Ag2C2N2SeS (space group Pm) / HLE16 / CBM effective mass: 0.92 mₑ
Cu2CoI4 (space group Fmm2) / HLE16 (remark: doubtful) / CBM effective mass: 4.37 mₑ
orthorhombic CsKS (space group Pnma, No. 62), lattice parameters set to RbKS values / SCAN / CBM effective mass: 0.31 mₑ
tetragonal ordered LiMg$_{0.5}$Cd$_{0.5}$Bi (space group P$\bar{4}$m2, No. 115) / r2SCAN (remark: doubtful: the gap is so narrow that the bands may be inverted) / CBM effective mass: 0.02 mₑ